Computed values

- (101)-oriented alpha-cristobalite SiO₂ with 4.9 Q3 Si-OH surface sites per nm², band of the bend of OH bonded to Si (mixed with the motion of the slab's own bonds; one mode per cell) at the reacting site after the step O-SiMe3* + SiH2Cl2 → O-SiH2Cl* + SiMe3Cl (earlier: SiMe3(NMe2) binds at O-H and loses NMe2 as HNMe2), A_cell = 1.6 nm²: r2SCAN+rVV10 (remark: such values missed their lab check in r2SCAN+rVV10; the product may have lower forms; less sure, as it couples to atoms that were held) harmonic frequency 857 cm^-1